Computed values

Be4Si2O7(OH)2 in Cmc2_1 / r²SCAN / computed band gap 6.63 eV
SrPb3Se4 in Pm-3m / G0W0 with spin-orbit coupling / computed band gap 0.52 eV
CaBe3O4 in Ama2 / HSE / computed band gap 5.64 eV
(H3O)LiSO4 in Pna2_1 / HSE / computed band gap 7.69 eV
Fe2TeI3 in P3m1 / HSE / computed band gap 1.50 eV
Ba4CuO4 in P4/nmm / r²SCAN / computed band gap 0.00 eV
ZrMoGa3 in P6_3/mmc / r²SCAN / computed band gap 0.00 eV
BiNb2O7 in Pc / r²SCAN+rVV10 / computed band gap 1.32 eV
GaTiSbO6 in P-42_1m / r²SCANh / computed band gap 3.87 eV
InThMo2N5 in P2_1/m / r²SCAN+rVV10 / computed band gap 0.00 eV
aluminum phosphate (AlPO4) in P-6m2 / r²SCAN / computed band gap 2.59 eV [lab value: AlPO4 (phase not stated): optical gap 8.1 eV]
Cr2CN in P6_3/mmc / r²SCAN / computed band gap 0.00 eV